First-principles data

At the DFT-r2SCAN level, tetragonal SrCu₂Sb₂(100) surface (space group P4/nmm, no. 129) (film 11.3 angstroms in thickness) shows a surface formation energy of 0.63 J/m². At the PET-OMat-S (machine-learned potential) level, orthorhombic TiIrSi₂(010) surface (space group Pmc2₁, no. 26) (film 9.3 angstroms in thickness) shows a surface formation energy of 1.45 J/m². At the r2SCAN+D3(BJ) level, the (11-20) surface of GaAlNP (space group P3m1) (8.7 Å film) (remark: doubtful: it includes the strain energy of another functional's geometry) shows a surface formation energy of 0.58 J/m². At the DFT-PBEsol level, the (001) surface of PdSeS (space group P21/c) (11.6 Å film) shows a surface formation energy of 0.61 J/m².